With HSE06 on r2SCAN geometries, we obtain for an O atom (bonded to 3 In and 1 Zn; 3.87 Å from the defect) at interstitial H (charge -1; as a hydroxyl; nearest metals Ga at 2.4 Å, In at 2.5 Å, Zn at 2.6 Å, In at 2.7 Å and Zn at 2.7 Å) in amorphous phase of InGaZnO4 (270 K/ps quench) (remark: such values missed their lab check; a learned potential made the glass; it may ionize in a larger cell; metals trap two of the electrons, and in HSE06 such forms are almost never as stable as charge +1; includes a lasting rearrangement of the glass) a ¹⁷O NMR quadrupolar coupling parameter C_Q of 2.00 MHz.